DFT results

Task: estimate the DFT (r2SCAN) result for Nb in the Mo Σ17 (530)[001] symmetric tilt GB (bcc) (most energetically favourable site, 1 impurity atom per 0.87 nm²).
Answer: minimum Nb-Mo distance from the solute 2.71 Å, atoms-in-molecules (AIM) charge of the Nb solute atom 0.74 e and Voronoi atomic volume of segregated Nb 18.1 Å^3